Calculated properties

Q: What does DFT (r2SCAN) give for an O atom (bonded to 2 In and 1 Zn; 3.31 Å from the defect) at an O vacancy holding two H (charge +2; as one H on metal and a hydroxyl; the missing O was bonded to 3 In and 1 Zn; nearest metals In at 1.9 Å, In at 2.3 Å, Zn at 2.6 Å, In at 2.8 Å and In at 3.4 Å) in a-In–Ga–Zn–O with cation ratio In:Ga:Zn = 10:1:1 (remark: such values missed their lab check; a learned potential made the glass)?
A: The ¹⁷O quadrupolar coupling constant C_Q is 4.33 MHz and the electric-field-gradient (EFG) asymmetry η is 0.56.